DFT results

r2SCAN with HSE06's opening gives amorphous SiO2/largely crystalline HfO2 with an oxide layer whose cations are 75% Be and 25% Ga (remark: a learned potential made the glass) a calculated slab gap of 4.959 eV.

r2SCAN+rVV10 with HSE06 band edges predicts that MoxW1−xSe2 (x = 0.25)/ZrSe2 bilayer has an electron barrier from the lower sheet into the upper of 1.261 eV.

r2SCAN with HSE06 band edges gives a LaH2/AlGaN2(10-10) Schottky junction (remark: this method failed its lab check) an electron barrier of 2.11 eV and a hole barrier of 2.07 eV.

r2SCAN+rVV10 with HSE06 band edges predicts that the ML MoS2/Mo(110) interface (remark: this method failed a lab check: a barrier's change between two contacts, against spectra) has an electron barrier of 0.715 eV and a hole barrier of 1.362 eV.

r2SCAN with HSE06 band edges gives ScPt3 on Cd2SeTe(110) (remark: this method failed its lab check) an electron barrier of -0.17 eV and a hole barrier of 1.26 eV.

r²SCAN predicts that an Al/CdTe(001) Schottky junction has an interface energy of 0.78 J/m².

r2SCAN+rVV10 gives C2/c Ta2O5(111) on I41/a CaZnF4(112) a work of separation of 1.20 J/m², a shortest distance across of 2.01 Å and an interface dipole of 0.56 eV.

r²SCAN predicts that Sn in place of Ge or Si at the interface of Si on Si0.75Ge0.25(001) (1.66×10¹⁴ per cm²) (remark: the alloy is an ordered stand-in) has an energy relative to the main interface site (in place of Si, in the interior of Si0.75Ge0.25) of 0.01 eV, an energy relative to the main interface site (in place of Ge, in the interior of Si0.75Ge0.25) of 0.02 eV, an energy relative to the main interface site (in place of Si, in the sixth atomic layer of Si0.75Ge0.25) of 0.01 eV, an energy relative to the main interface site (in place of Ge, in the third atomic layer of Si0.75Ge0.25) of 0.01 eV, an energy relative to the main interface site (in place of Ge, in the second atomic layer of Si0.75Ge0.25) of 0.01 eV and an energy relative to the main interface site (in place of Si, in the first atomic layer of Si0.75Ge0.25) of 0.00 eV.

r2SCAN+rVV10 predicts that Au(111) on C(111) (diamond structure) (remark: this method failed its lab check) has a work of separation of 0.65 J/m², a work of adhesion (at most twice the metal's surface energy) of 0.65 J/m² and a contact angle of 118 degrees. Experimentally, Au on C (diamond) has a work of adhesion of 0.12 J/m² (liquid metal, contact angle).

r2SCAN with HSE06 band edges gives a W2B/α-Ga2O3(0001) Schottky junction (remark: this method failed its lab check) an electron barrier of 0.94 eV and a hole barrier of 3.69 eV.

r2SCAN+rVV10 predicts that cubic Cu3Au(100) deposited on hexagonal SrCuAs(10-10) has a shortest distance across of 2.33 Å and an interface dipole of 0.94 eV.

r2SCAN+rVV10 with HSE06 band edges gives marcasite-type NiSb2(010) deposited on trigonal Mg3Nb6O11(11-20) (remark: this method failed a lab check: a barrier's change between two metals on one substrate) an electron barrier of 0.51 eV and a hole barrier of 0.67 eV.

r2SCAN+rVV10 gives monolayer arsenene on TiN(110) (remark: the sheet didn't stay whole) a unrelaxed work of separation of 1.915 J/m², a spacing of 2.416 Å, a work function of the contact of 3.090 eV and a change of vacuum level on adding the sheet of 1.176 eV.

r2SCAN+rVV10 with HSE06 band edges gives Zr(0001) deposited on YF3(010) an electron barrier of 3.00 eV.

r2SCAN+rVV10 gives trigonal NiTe2(0001) deposited on triclinic HfZrO4(101) [baddeleyite (-101)] a shortest distance across of 2.23 Å and an interface dipole of -0.07 eV.

r²SCAN predicts that In in place of Ge or Si at the interface of Si0.75Ge0.25 on Si(110) (1.19×10¹⁴ per cm²) (remark: the alloy is an ordered stand-in) has an energy relative to the main interface site (in place of Si, in the interior of Si) of 0.11 eV, an energy relative to the main interface site (in place of Si, in the fifth atomic layer of Si) of 0.11 eV, an energy relative to the main interface site (in place of Si, in the third atomic layer of Si) of 0.09 eV, an energy relative to the main interface site (in place of Si, in the first atomic layer of Si) of 0.03 eV, an energy relative to the main interface site (in place of Si, in the first atomic layer of Si0.75Ge0.25) of 0.01 eV and an energy relative to the main interface site (in place of Ge, in the second atomic layer of Si0.75Ge0.25) of 0.03 eV.